Calculations on ordered In0.2Sc0.8N [I4/m, no. 87] with r²SCAN yield a formation energy of -1.74 eV/atom.
With GGA-PBEsol, we obtain for CrFe5Pd [R3m, no. 160] a magnetic moment of 1.08 μB/atom.
Calculations on Sn2OF2 [P42/nmc] with WC yield a calculated smallest direct gap of 2.185 eV.
With HSE, we obtain for Ti2Cd [P63/mmc] a transverse speed of sound in a polycrystal of 2.728 km/s and an elastic Debye temperature of 343.4 K.
With SevenNet-0 (machine-learned potential), we obtain for Zr6GaP2 [P-62m] (remark: without LO-TO splitting) a highest zone-center phonon of 298 cm-1.
With optB88-vdW, we obtain for C24H28N2O4 [C2/c, no. 15] (at 2 GPa) an electron effective mass of 1.47 m_e.
With WC, we obtain for CsGeN [P4/nmm, no. 129] a volume of 30.9 Å³/atom.
Calculations on PtCo3Ag3Cu [P-4m2] with GGA-PBEsol yield a density of states within about 0.2 eV of the Fermi level of 1.120 states/eV per atom, a spin polarisation near the Fermi level of -74.13 %, a largest spin moment on one atom of 1.758 μB, a magnetocrystalline anisotropy (positive for an easy axis) of -0.142 meV/atom, a magnetocrystalline anisotropy per volume (positive for an easy axis) of -1.681 MJ/m³ and an orbital moment of the most magnetic element of 0.102 μB.
With r²SCAN, we obtain for UCdO4 [R-3m] a lattice constant a of 3.850 Å, a lattice constant c of 17.64 Å, a density of 9.117 g/cm³, a mean distance to the nearest neighbour of 2.158 Å, a shortest distance from U to its first shell of neighbours of 1.990 Å and a longest distance from U to its first shell of neighbours of 2.281 Å. Experimentally, it has a = 3.864, c = 17.46 Å (α, powder diffraction).
With MACE-MPA-0 (machine-learned potential), we obtain for IrNiCu3Al5 [P4mm] a volume of 13.0 Å³/atom.
Calculations on Sc2GeAt2 [R-3m, no. 166] (-3% biaxial strain in the (0001) plane) with OFR2 yield a density of states within about 0.2 eV of the Fermi level of 0.173 states/eV per atom.
Calculations on μ-Nb6Co7 [R-3m, no. 166] with PBEsol+DMFT yield a largest lasting moment of a d shell in the paramagnet of 0.460 μB, a largest instantaneous moment of a d shell of 1.763 μB and a mass enhancement of the quasiparticles of 1.394.